Crystal	Space group	System	Functional	Remark	Result
sulvanite Cu3VS4	P-43m	Cl on S's site	r2SCAN with HSE06 band edges	-	zero-phonon energy for electron capture at a centre of charge +1 1.15 eV; d$_{FC}$ (electron capture, initial charge state +1) 0.11 eV; avg. phonon energy (e⁻ capture at q = +1) 36 meV; Huang–Rhys factor (lower bound) for electron capture in the +1 charge state 2.9; classical activation energy for non-radiative electron capture by a centre of charge +1 2.56 eV; emission peak energy for radiative electron capture in charge state +1 1.04 eV
YAuS2	R-3m	Y on Au's site	r2SCAN+rVV10 with HSE06 band edges	further charges may be stable	zero-phonon energy for electron capture at a centre of charge +2 1.40 eV; d$_{FC}$ (electron capture, initial charge state +2) 0.68 eV; avg. phonon energy (e⁻ capture at q = +2) 8 meV; Huang–Rhys factor (lower bound) for electron capture in the +2 charge state 89.2; classical activation energy for non-radiative electron capture by a centre of charge +2 0.19 eV; emission peak energy for radiative electron capture in charge state +2 0.72 eV
Ag$_{4}$P$_{2}$S$_{7}$	#15	point defect Cl$_{S}$, site (0.0, 0.37, 0.6), multiplicity 8, Wyckoff letter f	r2SCAN with HSE06 band edges	-	zero-phonon energy for electron capture at a centre of charge 0 1.53 eV; d$_{FC}$ (electron capture, initial charge state 0) 0.93 eV; avg. phonon energy (e⁻ capture at q = 0) 29 meV; Huang–Rhys factor (lower bound) for electron capture in the 0 charge state 32.4; classical activation energy for non-radiative electron capture by a centre of charge 0 0.10 eV; emission peak energy for radiative electron capture in charge state 0 0.60 eV
tetragonal BaMoO$_{4}$	-	point defect H$_{i}$	r2SCAN with HSE06 band edges	further charges may be stable	zero-phonon line for hole capture in charge state -1 4.27 eV; relaxation energy for hole capture in charge state -1 2.52 eV; E$_{em}$ (radiative h⁺ capture, initial charge -1) 1.74 eV; PL FWHM (300 K, hole capture, initial charge -1) 0.90 eV